{"compound": "Ni2InSn3", "space_group": "Pn-3m", "method": "hybrid DFT (HSE06)", "density of states within about 0.4 eV of the Fermi level [states/eV per atom]": 0.270}
{"compound": "ZrSn2PtS8", "space_group": "P3m1", "method": "r2SCAN+rVV10", "hole mass (harmonic mean over directions) [m_e]": 2.226}